With DFT-LDA, we obtain for ReSSe [P-1, no. 2] (remark: doubtful) an effective mass of electrons of 0.72 m_0.
Calculations on K3TaNb2O9 [Amm2, no. 38] (+4.5% (100) biaxial strain) with DFT (r2SCAN) yield an effective mass of electrons of 0.68 m_0.